Computed values

Task: estimate the HSE06 result for a (110)-oriented slab of CuHfSc2 (approximately 9 Å thick, indexed in the unit cell of the ordered structure).
Answer: density of states within about 0.2 eV of the Fermi energy 0.844 states/eV per atom

Task: estimate the BEEF-vdW result for CrNb3C4 [Pm-3m].
Answer: net spin moment 0.2 μ_B/atom

Task: estimate the r²SCAN result for a neutral silicon vacancy defect (site 4 of 5) in SnSi5C2Ge4 [P1] (simulation box of 24 atoms).
Answer: density of states within about 0.4 eV of the Fermi energy 0.128 states/eV per atom

Q: What does PBEsol give for strontium substituting for lanthanum in AlBi2LaO6 [R3] (1/4 substitution)?
A: The lattice constant a is 5.798 angstrom, the c-axis length is 14.72 angstrom, the mean distance between the dopant and its 6 nearest neighbours is 2.508 angstrom and the atomic volume change ΔΩ/Ω_0 is 0.717 %.

Task: estimate the HSE06 result for CdBeSi2P4 [I-4].
Answer: calculated E_g 2.1 eV

Q: What does r²SCAN give for EuLiPSe4 [Ama2]?
A: The density of states within about 0.4 eV of the Fermi energy is 1.195 states/eV per atom, the spin polarization P close to the Fermi level is 98.11 % and the highest spin moment of any atom is 6.891 Bohr magnetons.

Q: What does HISS give for manganese substituting for magnesium in Rh7Mg4As6 [Im-3m] (1/8 substitution)?
A: The density of states within about 0.4 eV of the Fermi energy is 0.239 states/eV per atom, the spin polarization P close to the Fermi level is 0.18 %, the net magnetic moment of the simulation cell (spin only) is 4.681 Bohr magnetons and the highest spin moment of any atom is 4.615 Bohr magnetons.

Q: What does TM give for Pd3Co11 [P3m1] (remark: doubtful: it includes the strain energy of another functional's geometry)?
A: The enthalpy of formation is 0.1 eV/atom.